[r2SCAN-D4/SMD//B3LYP-D4] the aqueous cleavage of the Ge-Ge bond of GeH3-GeH3 (a cluster model of germanium) by HF2⁻, 3 further explicit waters, etchant at 1 mol/L, direct path with no adduct (remark: this method missed its lab check): reactant-complex free energy at 25 °C, referenced to the free reactants = 28.7 kJ/mol, ΔG of the intermediate vs. separated reactants (bond broken, new group bound to the center, 25 °C) = 139.7 kJ/mol, Gibbs free energy change from the separated reactants to the product complex at 25 °C = 30.2 kJ/mol